First-principles data

## rock-salt GeS (Fm-3m)
PBEsol results
polycrystalline P-wave velocity: 5.612 km s⁻¹
isotropic aggregate V<sub>S</sub>: 3.434 km s⁻¹
Debye temperature Θ<sub>D</sub> from the average sound velocity: 422.9 K

## SnOS (P2<sub>1</sub>3, #198)
PBE results
polycrystalline P-wave velocity: 4.357 km s⁻¹
isotropic aggregate V<sub>S</sub>: 1.378 km s⁻¹
Debye temperature Θ<sub>D</sub> from the average sound velocity: 184.2 K

## L12 Pt<sub>3</sub>Ga (Pm-3m, #221)
SevenNet-l3i5 (machine-learned potential) results
polycrystalline P-wave velocity: 4.102 km s⁻¹
isotropic aggregate V<sub>S</sub>: 1.854 km s⁻¹
Debye temperature Θ<sub>D</sub> from the average sound velocity: 250.4 K

## LiAg7 (Fm-3m), on the lattice of LiPd7
GFN1-xTB (tight binding) results
polycrystalline P-wave velocity: 5.601 km s⁻¹
isotropic aggregate V<sub>S</sub>: 2.361 km s⁻¹
Debye temperature Θ<sub>D</sub> from the average sound velocity: 319.9 K

## NaCl-type tin monoselenide
PBE results
polycrystalline P-wave velocity: 3.878 km s⁻¹
isotropic aggregate V<sub>S</sub>: 2.241 km s⁻¹
Debye temperature Θ<sub>D</sub> from the average sound velocity: 244.9 K
measured: SnSe (Pnma): longitudinal speed of sound 2730 m/s, or 2.73 km/s (ultrasonic pulse echo), transverse speed of sound 1250 m/s, or 1.25 km/s (ultrasonic pulse echo), Debye temperature 142 K (single crystal, 300 K, from elastic constants, from sound velocities along b, ultrasonic pulse-echo)

## gallium antimonide, on the lattice of InSb
PBEsol results
polycrystalline P-wave velocity: 3.193 km s⁻¹
isotropic aggregate V<sub>S</sub>: 2.195 km s⁻¹
Debye temperature Θ<sub>D</sub> from the average sound velocity: 218.2 K
measured: unstrained GaSb (zincblende, F-43m): Debye temperature 266 K (300 K)

## cubic rubidium sulfide
CHGNet 0.3.0 (machine-learned potential) results
polycrystalline P-wave velocity: 2.638 km s⁻¹
isotropic aggregate V<sub>S</sub>: 1.259 km s⁻¹
Debye temperature Θ<sub>D</sub> from the average sound velocity: 123.4 K

## rock-salt tin monosulfide (Fm-3m, #225)
LDA results
polycrystalline P-wave velocity: 4.581 km s⁻¹
isotropic aggregate V<sub>S</sub>: 2.626 km s⁻¹
Debye temperature Θ<sub>D</sub> from the average sound velocity: 304.9 K
measured: SnS (Pnma): longitudinal speed of sound 3715 m/s (ultrasonic pulse echo), transverse speed of sound 1701 m/s (ultrasonic pulse echo); SnS (orthorhombic layer, Pnma): Debye temperature 300 K (calorimetric, three-dimensional Debye fit over narrow temperature range)

## Ba3NP (Pm-3m), on the lattice of Sr3NP
MACE-MPA-0 (machine-learned potential) results
polycrystalline P-wave velocity: 4.522 km s⁻¹
isotropic aggregate V<sub>S</sub>: 2.278 km s⁻¹
Debye temperature Θ<sub>D</sub> from the average sound velocity: 256.1 K

## Cs<sub>2</sub>NaGaF<sub>6</sub> (Fm-3m, #225)
PET-OMAD-S (machine-learned potential) results
polycrystalline P-wave velocity: 3.707 km s⁻¹
isotropic aggregate V<sub>S</sub>: 2.044 km s⁻¹
Debye temperature Θ<sub>D</sub> from the average sound velocity: 268.0 K

## rock-salt lanthanum arsenide
PBE results
polycrystalline P-wave velocity: 4.460 km s⁻¹
isotropic aggregate V<sub>S</sub>: 2.587 km s⁻¹
Debye temperature Θ<sub>D</sub> from the average sound velocity: 276.1 K

## hcp iridium
PBE results
polycrystalline P-wave velocity: 4.922 km s⁻¹
isotropic aggregate V<sub>S</sub>: 2.530 km s⁻¹
Debye temperature Θ<sub>D</sub> from the average sound velocity: 345.2 K
measured: Ir (Fm-3m): longitudinal speed of sound 5285 m/s, or 5.285 km/s (polycrystal, 293 K), transverse speed of sound 3042 m/s (polycrystal, 293 K); Ir (phase not stated): Debye temperature 420 K (mostly from low-temperature calorimetry)

## antifluorite Mg2Ge (Fm-3m)
AM05 results
polycrystalline P-wave velocity: 5.960 km s⁻¹
isotropic aggregate V<sub>S</sub>: 3.740 km s⁻¹
Debye temperature Θ<sub>D</sub> from the average sound velocity: 440.1 K
measured: Debye temperature 488 K

## NaCl-type silver chloride
SevenNet-0 (machine-learned potential) results
polycrystalline P-wave velocity: 2.817 km s⁻¹
isotropic aggregate V<sub>S</sub>: 0.652 km s⁻¹
Debye temperature Θ<sub>D</sub> from the average sound velocity: 78.95 K
measured: longitudinal speed of sound 3.132 km/s (rock salt, 293 K, Hill average of single-crystal constants, ultrasonic pulse), transverse speed of sound 1.194 km/s (rock salt, 293 K, Hill average of single-crystal constants, ultrasonic pulse), Debye temperature 180 K (calorimetric, Debye fit near T = 0.3 theta)

## Ba<sub>2</sub>HfTiO<sub>6</sub> (Fm-3m, #225)
SevenNet-l3i5 (machine-learned potential) results
polycrystalline P-wave velocity: 6.352 km s⁻¹
isotropic aggregate V<sub>S</sub>: 3.662 km s⁻¹
Debye temperature Θ<sub>D</sub> from the average sound velocity: 502.8 K

## V<sub>4</sub>CN<sub>3</sub> (Pm-3m, #221)
PET-OMat-S (machine-learned potential) results
polycrystalline P-wave velocity: 9.188 km s⁻¹
isotropic aggregate V<sub>S</sub>: 5.082 km s⁻¹
Debye temperature Θ<sub>D</sub> from the average sound velocity: 815.4 K